DFT results

Cs4PtPd (space group R-3m) / DFT (r2SCAN) / lowest zone-centre optic mode frequency (negative when imaginary): 27.74 cm⁻¹
orthorhombic Al₂TaTi (space group No. 47) / DFT-PBE / lowest zone-centre optic mode frequency (negative when imaginary): 86.47 cm⁻¹
WO3 (space group Pm-3m), -1% biaxial strain in the (001) plane / PET-OMat-S (machine-learned potential) / lowest zone-centre optic mode frequency (negative when imaginary): -61.79 cm⁻¹
zinc-blende CdTe (space group F-43m), +2% biaxial strain in the (111) plane / DFT-PBEsol / lowest zone-centre optic mode frequency (negative when imaginary): 135.1 cm⁻¹
cinnabar (HgS) (space group P3221), -2% biaxial strain in the (0001) plane / revPBE+D3(BJ) / lowest zone-centre optic mode frequency (negative when imaginary): 35.46 cm⁻¹
trigonal Ge₃Si₃Sn₂ (space group No. 156), P = 8 GPa / DFT-PBEsol / lowest zone-centre optic mode frequency (negative when imaginary): 24.94 cm⁻¹
rhombohedral bismuth antimonide (space group No. 160), uniaxial strain ε = +4.5% along [0001] / DFT-PBEsol / lowest zone-centre optic mode frequency (negative when imaginary): 98.23 cm⁻¹
trigonal CdHgS₂ (space group No. 156) / DFT-PBEsol / lowest zone-centre optic mode frequency (negative when imaginary): 32.74 cm⁻¹
orthorhombic disilicon dinitride oxide (space group No. 36), biaxial ε_∥ = -3%, (001) plane / DFT-PBEsol / lowest zone-centre optic mode frequency (negative when imaginary): 200.9 cm⁻¹ / average high-frequency dielectric constant: 3.461 / n_avg (long-wavelength limit, mean over directions): 1.860 [measured: unstrained Si2N2O (sinoite, Cmc21): refractive index = 1.855 (at 589 nm, middle principal value)]
hexagonal Na3Sb (space group P63/mmc), +1.5% biaxial strain in the (0001) plane, other dimensions held / PET-OMAD-S (machine-learned potential) / lowest zone-centre optic mode frequency (negative when imaginary): 43.73 cm⁻¹
tetragonal lead zirconate (space group No. 99) / DFT-PBEsol / lowest zone-centre optic mode frequency (negative when imaginary): -60.28 cm⁻¹
C11b molybdenum disilicide / PET-OMat-S (machine-learned potential) / lowest zone-centre optic mode frequency (negative when imaginary): 268.2 cm⁻¹
CoNi2Cu (space group P2/m) / EAM (force field) / lowest zone-centre optic mode frequency (negative when imaginary): 132.3 cm⁻¹
monoclinic BGa₇P₈ (space group No. 6) / DFT-PBEsol / lowest zone-centre optic mode frequency (negative when imaginary): 76.49 cm⁻¹
4H-silicon carbide, (0001) in-plane biaxial strain of +1.5%, no out-of-plane cell relaxation / DFT-PBE / lowest zone-centre optic mode frequency (negative when imaginary): 190.7 cm⁻¹
trigonal AsGaIn₂Sb₂ (space group No. 156) / DFT-PBE / lowest zone-centre optic mode frequency (negative when imaginary): 33.92 cm⁻¹